Crystal & Space group & Case & Method & Remark & Result \\
\hline
ScCr6Ge6 & P6/mmm & (10-11) surface, 11.5 Å film & BEEF-vdW & doubtful: the cells may be in different spin or electronic states, so their differences needn't come from the stated change & N(E) within ~0.2 eV of E$_{F}$ 0.819 states/eV per atom \\
CaLa$_{2}$O$_{4}$ & Fd$\bar{3}$m & substitutional F on the O site, 1 in 16 & HSE06 & - & calculated largest spacing between adjacent energy levels near the Fermi level 3.994 eV; calculated energy separation between the highest filled and lowest empty states 1.010 eV; total spin magnetic moment of the cell 1 Bohr magnetons; maximum spin magnetic moment on a single atom 0.080 Bohr magnetons \\
Mg$_{2}$Y$_{3}$In & P4/mmm & - & PBEsol & - & single-crystal elastic constant C33 67.89 GPa; single-crystal elastic constant C44 50.94 GPa; polycrystalline Poisson's ratio ν (Hill average) 0.262; longitudinal sound velocity v$_{l}$ (polycrystalline) 4.428 km s⁻¹; transverse wave speed c$_{T}$ in a polycrystalline solid 2.516 km s⁻¹; Debye temperature (elastic) 280.5 K \\
RaCoO6At & P312 & neutral At interstitial, 27-atom cell & r2SCAN & doubtful: the moment doesn't fit the electron count, so bands are partly filled on this k-mesh & calculated largest spacing between adjacent energy levels near the Fermi level 0.359 eV; calculated energy separation between the highest filled and lowest empty states 0.000 eV \\
Ba$_{2}$AgIn$_{2}$ & C2/m & substitutional Cd on the In site (3-fold site), 1 in 12 & HSE06 & - & energy of substitution 0.4 eV \\
ordered Sc$_{0.5}$In$_{0.5}$N & Pmc2$_{1}$ & substitutional Sn on the Sc site, 1 in 8 & MVS & - & calculated largest spacing between adjacent energy levels near the Fermi level 2.241 eV; calculated energy separation between the highest filled and lowest empty states 0.000 eV \\
SrCaNiSi3 & P-62m & - & SOGGA & - & N(E) within ~0.4 eV of E$_{F}$ 0.353 states/eV per atom \\
La$_{4}$MnOS$_{6}$ & P6$_{3}$mc & neutral vacancy on the S sublattice (5-fold site), 24-atom cell & PBEsol & not the ground state & total spin magnetic moment of the cell 8 Bohr magnetons; maximum spin magnetic moment on a single atom 3.746 Bohr magnetons \\
Zr$_{2}$Pt$_{3}$Se$_{10}$ & C2/m & - & SG4 & doubtful: it includes the strain energy of another functional's geometry & formation energy per atom -0.7 eV/atom \\
Mg$_{6}$RhBi$_{2}$ & P$\bar{6}$2m & - & optB88-vdW & doubtful & N(E) within ~0.2 eV of E$_{F}$ 0.291 states/eV per atom \\
MgZrTiO$_{5}$ & Cmc2$_{1}$ & substitutional Sc on the Ti site, 1 in 6 & r2SCAN & - & a-axis length 3.848 Å; b 10.10 Å; lattice parameter c 10.31 Å; average distance from the impurity site to the 6 nearest atoms 2.110 Å; ΔV/V (per-atom volumes) 1.179 % \\
Ti$_{2}$Ni$_{9}$Zn & P4/mmm & neutral Ni-on-Zn antisite, 48-atom cell & r2SCAN & - & N(E) within ~0.4 eV of E$_{F}$ 0.632 states/eV per atom; spin polarisation in the vicinity of the Fermi level -42.60 %; total spin magnetic moment of the cell 6.676 Bohr magnetons; maximum spin magnetic moment on a single atom 0.961 Bohr magnetons \\
Mo$_3$RbSe$_3$ & No. 176 & - & PBEsol & - & V/N 24 A^3/atom \\
Cd$_{4}$SnSe$_{5}$ (100) surface & I4/mmm & 8.1 Å film & PET-OMat-S (machine-learned potential) & - & surface formation energy 0.2 J m-2 \\
Mg$_{2}$PdH$_{4}$ & I4/mmm & - & r2SCAN & - & V/N 9 A^3/atom \\
ZrTi2N & Cmmm & neutral Ti vacancy, 36-atom cell & PBEsol & - & N(E) within ~0.4 eV of E$_{F}$ 0.741 states/eV per atom \\
Ni$_{3}$Al$_{3}$Ga & R$\bar{3}$m & - & PBEsol & - & N(E) within ~0.4 eV of E$_{F}$ 0.441 states/eV per atom \\
AgS$_{2}$ & Cc & substitutional Cl on the S site (site 3 of 4), 1 in 32 & DD-r2SCANH & - & calculated energy separation between the highest filled and lowest empty states 1.406 eV; total spin magnetic moment of the cell 1 Bohr magnetons; maximum spin magnetic moment on a single atom 0.276 Bohr magnetons \\
TaNb$_{2}$MoC$_{2}$ & P3m1 & substitutional Sn on the Ta site, 1 in 4 & PBEsol & - & energy of substitution 2.9 eV \\
orthorhombic CuGeO$_{3}$ & - & substitutional Te on the Ge site, 1 in 6 & rVV10 & not the ground state & energy of substitution 3.1 eV \\
Ru$_{2}$PtNiAl$_{4}$ (110) surface & P4mm & 6.4 Å film & HSE06 & doubtful & N(E) within ~0.2 eV of E$_{F}$ 0.248 states/eV per atom \\
TaW2MoS8 & P1 & neutral S vacancy (site 6 of 8), 24-atom cell, from the pure elements & r2SCAN+SOC & doubtful: it includes the strain energy of another functional's geometry & formation energy E$_{f}$ 2.9 eV \\
Pt3NiAl4 & P4/mmm & Cu substituting for Pt (14-fold site), 1 in 12 & r2SCAN & - & a-axis length 5.885 Å; lattice parameter c 3.165 Å; average distance from the impurity site to the 14 nearest atoms 2.792 Å; ΔV/V (per-atom volumes) -0.509 % \\
Ti$_{3}$TaWC$_{5}$ & R3m & neutral vacancy on the Ta sublattice, 40-atom cell & HISS & - & N(E) within ~0.4 eV of E$_{F}$ 0.167 states/eV per atom \\
BeCdSe$_{2}$ & Pmn2$_{1}$ & - & LDA & doubtful: it includes the strain energy of another functional's geometry & formation energy per atom -0.6 eV/atom \\
Pt$_{2}$CuIn$_{4}$ (11$\bar{2}$0) surface & R$\bar{3}$m & 6.4 Å film & PBEsol & - & calculated energy band gap 0.0 eV \\
SrSnS$_{3}$ & R$\bar{3}$ & substitutional Sb on the Sn site, 1 in 6 & r2SCAN+D3(BJ) & - & energy of substitution 1.2 eV \\
SnGe$_{4}$S$_{4}$Te & R3m & - & PBEsol & - & minimum optical phonon frequency ω$_{min}$ at the Γ point (imaginary modes negative) 33.89 cm⁻¹ \\
YZrBi & P4/nmm & - & MACE-MPA-0 (machine-learned potential) & - & V/N 27 A^3/atom \\
Ti$_{3}$ZnC$_{2}$ MAX phase & - & - & HSE06 & - & N(E) within ~0.4 eV of E$_{F}$ 0.301 states/eV per atom \\
BeZn2Te2Se & Cm & - & r2SCAN & - & formation energy per atom -0.6 eV/atom \\
MoPd$_{2}$ (100) surface & Cmcm & 8.2 Å film & HSE06 & - & WF 5.0 eV \\